According to a fit to the RPA's screening (on r2SCAN's bands), BiAsO₃ (P2₁/c) has a range-separation parameter μ of 1.28 Å⁻¹.
According to r2SCAN+U, CrLu₂SbO₇ (Imma) has a G of 116 GPa and a tensile modulus of 291 GPa.
At the AMSET (on r2SCAN's bands) level, InCl₂F (Immm) (wavelength: 193, thickness: 2000, diameter: 80, bias: 5, gap: HSE06, bands: semilocal) shows an electron mobility in the photodiode of 22.5 cm²/(V s) and a mobility μ_p of holes in the photodiode material of 0.9 cm²/(V s).
At the DD-r2SCANH with spin-orbit coupling level, CsNbO3 (P21/c) shows a computed VBM–CBM gap of 6.56 eV.